Calculated properties

r²SCANh gives Pb15Tm8ZnSb8O48 [P1] (remark: 4f levels left out) a computed band gap of 4.06 eV.
the study of a defect (r²SCAN+rVV10, against HSE06's band edges) gives silver at an interstitial site (Ag$_{\mathrm{i}}$) in triclinic ordered Sb$_2$Se$_{2.25}$S$_{0.75}$ [P$\bar{1}$] a defect formation energy (DFE) with E$_F$ at the center of the band gap, under defect-favoring growth conditions of 0.49 eV and a ΔE$_f$ of the interstitial (E$_F$ at mid-gap, μ of the pure element) of 0.49 eV.